r²SCAN gives As substituting for Sb in Au5AgSb (space group P4/mmm) (1 in 4) a DOS within ~0.4 eV of E_F of 0.355 states/eV per atom.
r2SCAN+rVV10 gives Fe₃Co₃Ni (space group I4mm) a magnetic moment per atom of 2.06 μB/atom.
HSE06 gives SrMgAu₂Ge₂ (space group P-3m1) a calculated energy band gap of 0.00 eV.
BEEF-vdW gives a (11-20)-oriented surface of SrIn₂N₂ (space group P6₃/mmc) (3.5 Å thin film) (remark: doubtful: it includes the strain energy of another functional's geometry) an E_surf of 0.75 J/m2.